Simulation summary

Compound	Space group	Case	Method	Remark	Result	experiment
Rh3Ga	-	(111) film, about 13 Å thick, with In for the outermost Ga	HSE12s	-	theoretical VBM–CBM gap 0.00 eV	-
Ni6Sc2Si	-	thin film exposing the (0001) face, ≈11-Å-thick layer with the outermost Ni substituted by Pt, indices in the ordered crystal's lattice basis	GGA-PBEsol	-	work function 4.83 eV	-
AuIr2La2	P2/m, monoclinic	-	GGA-PBEsol	-	elastic-constant Debye temperature TD 158.6 K	-
cubic magnesium peroxide	-	-	HSE	-	ΔHf -1.79 eV/atom	formation enthalpy = -148.9 kcal/mol (298 K)
CaWF6	Fm-3m	(110) surface, 8.9 Å film	PET-MAD-S 1.6 (machine-learned potential)	-	surface energy σ 0.52 J/m²	-
TiGe3O8	P2/m, monoclinic	neutral germanium on the titanium site (GeTi), pure-element reservoirs, 48-atom supercell	GGA-PBEsol	-	E_form 4.35 eV	-
TiCuSrH6	F-43m, cubic	neutral titanium on the strontium site (TiSr), pure-element reservoirs, 36-atom supercell	BLYP	doubtful: it includes the strain energy of another functional's geometry	E_form 1.10 eV	-
copper indium telluride	R3m, rhombohedral	neutral interstitial copper (Cu_i), supercell of 28 atoms	HSE	-	mean density of states in a window of roughly ±0.4 eV centred on EF 0.155 states/eV per atom	-